r²SCAN predicts that Sn2Bi2S5 (tin bismuth sulfide) (Cm) (remark: doubtful: the gap is so narrow that the bands may be inverted) has an orientationally averaged effective hole mass (harmonic average) of 0.324 m0.
GGA-PBEsol gives the Li-Zr-Ir-Pb compound LiZrIrPb (F-43m) an orientationally averaged effective hole mass (harmonic average) of 0.626 m0, a Hill-averaged shear modulus G_H of 62.65 GPa, a Young's modulus (Voigt–Reuss–Hill average) of 163.5 GPa, an elastic stiffness coefficient c11 of 192.8 GPa and an elastic stiffness coefficient c12 of 113.5 GPa.
r2SCAN+D3(BJ) predicts that ordered Ba0.75Ca0.25S (P4/mmm) (remark: doubtful) has an orientationally averaged effective hole mass (harmonic average) of 0.632 m0.
GGA-PBEsol predicts that CaGa2Bi2O7 (calcium gallium bismuth oxide) (R32) has an orientationally averaged effective hole mass (harmonic average) of 2.826 m0.
DFT-LDA gives Mg2Sn2P3As (C2) an orientationally averaged effective hole mass (harmonic average) of 0.227 m0.
mBJ gives SnSrTeO6 (P312) (remark: doubtful) an orientationally averaged effective hole mass (harmonic average) of 6.121 m0.
GLLB-SC predicts that ZnTiF6 (zinc titanium fluoride) (Fm-3m) (remark: doubtful) has an orientationally averaged effective hole mass (harmonic average) of 1.216 m0.
GGA-PBEsol predicts that ordered CdBr1.5Cl1.5 (C2) has an orientationally averaged effective hole mass (harmonic average) of 2.257 m0, a highest zone-center phonon frequency of the computed cell of 268.2 cm^-1 and an enthalpy of mixing ΔH_mix from the C2 end members CdBr3 and CdCl3 of -13.80 meV/atom.
LAK gives CuAg2PSe4 (I-4) an orientationally averaged effective hole mass (harmonic average) of 0.804 m0.
r2SCAN+rVV10 predicts that Sn2Ge2SeTe3 (R3m) has an orientationally averaged effective hole mass (harmonic average) of 0.301 m0.
r²SCAN gives Rb6Fr2Te3Se (Fmm2) an orientationally averaged effective hole mass (harmonic average) of 1.900 m0, a highest zone-center phonon frequency of the computed cell of 94.61 cm^-1 and an enthalpy of mixing ΔH_mix from the P-4m2 end members FrRb3Te2 and FrRb3Se2 of 4.251 meV/atom.
HSEsol gives In3Al2Ga2SbAs6 (Cm) an orientationally averaged effective hole mass (harmonic average) of 0.171 m0 and an enthalpy of mixing ΔH_mix from the Cm end members In3Ga4SbAs6 and In3Al4SbAs6 of -1.551 meV/atom.
optPBE-vdW predicts that Cu2ScLaO2Te2 (P4mm) (remark: doubtful) has an orientationally averaged effective hole mass (harmonic average) of 0.414 m0.
r²SCAN gives Be3Zn5S8 (P3m1) an orientationally averaged effective hole mass (harmonic average) of 0.584 m0.
r²SCAN predicts that K2Tl3InBr6 (potassium thallium indium bromide) (C2) (remark: doubtful) has an orientationally averaged effective hole mass (harmonic average) of 0.838 m0.
MS0 predicts that BaPtS6 (barium platinum sulfide) (P-1) (remark: doubtful) has an orientationally averaged effective hole mass (harmonic average) of 1.284 m0.
GGA-PBEsol predicts that ordered Al0.5In1.5O3 (R3) (remark: doubtful) has an orientationally averaged effective hole mass (harmonic average) of 2.674 m0.
GGA-PBEsol gives ZnCdSn2O6 (zinc cadmium tin oxide) (R3) an orientationally averaged effective hole mass (harmonic average) of 2.070 m0, a Hill-averaged shear modulus G_H of 73.47 GPa, a Young's modulus (Voigt–Reuss–Hill average) of 193.3 GPa, a highest zone-center phonon frequency of the computed cell of 672.6 cm^-1, an enthalpy of mixing ΔH_mix from the R3c end members ZnSnO3 and CdSnO3 of 12.50 meV/atom and an isotropic Poisson ratio (VRH) of 0.315.
r2SCAN+SOC gives NaScCdH6 (sodium scandium cadmium hydride) (P-6) an orientationally averaged effective hole mass (harmonic average) of 1.714 m0.
vdW-DF predicts that CsLiS (cesium lithium sulfide) (R-3m) (remark: doubtful) has an orientationally averaged effective hole mass (harmonic average) of 2.424 m0.
mBJ predicts that Mg6SO3Se2 (P1) has an orientationally averaged effective hole mass (harmonic average) of 1.191 m0.
r²SCAN gives ordered CdS0.25Te0.75 (Pmm2) an orientationally averaged effective hole mass (harmonic average) of 0.234 m0.
DFT-LDA predicts that Ga3B2P5 (Imm2) (remark: doubtful: the gap is so narrow that the bands may be inverted) has an orientationally averaged effective hole mass (harmonic average) of 0.351 m0.
HSE predicts that TlInBi2S4 (thallium indium bismuth sulfide) (R-3m) (m/n superlattice, m = 1, n = 1) has an orientationally averaged effective hole mass (harmonic average) of 0.228 m0.